Computed values

r²SCAN ΔSCF on r²SCAN+rVV10 geometries run on bare (010) β-Ga2O3, surface Ga atom (bonded to 4 O; 0.1 Å below the adsorbate-free surface's top heavy atom; one of 2 alike) beside reacted SiHMe3 (split into C3H9Si (on O) and H (on Ga)), at a coverage of 0.73/nm² (remark: its lab check passed, but had no case like this; the surface is metastable, as it has a lower form; its calibration, in a metal, may not carry over; other products may be lower) finished: EB(Ga 2p3/2) (adsorbate-free surface E_vac = 0, calibrated to one experimental line) = 1123.17 eV
HSE06 ΔSCF on r²SCAN+rVV10 geometries run on clean GaN(10-10) slab, surface Ga atom (bonded to 3 N, and to Cl of the adsorbate; 0.1 Å below the adsorbate-free surface's top heavy atom; one of 2 alike) beside intact adsorbed HfCl4, at a coverage of 1.01/nm² (remark: its lab check passed, but had no case like this; its calibration, in a metal, may not carry over) finished: EB(Ga 2p3/2) (adsorbate-free surface E_vac = 0, calibrated to one experimental line) = 1122.57 eV